Compound  System  Functional  Remark  q<sub>Bader</sub>(attacked Se) [e]  net Bader charge on the departing Se [e]  AIM charge on the attacking hydrogen atom from the reactant molecule [e]  Bader charge on the transferred H atom [e]
amorphous As2Se3  reaction Se-Se + H2 → Se-H + H-Se of one molecule with one Se-Se bond, at one 2.37 Å bond picked for a low product, with the attacked Se bonded to 1 Se and 1 As, and the leaving Se to 1 Se and 1 As at an angle of 97° to the bond, in the product  r²SCAN+rVV10  a learned potential made the glass  -0.11  -0.12  -0.03  -0.04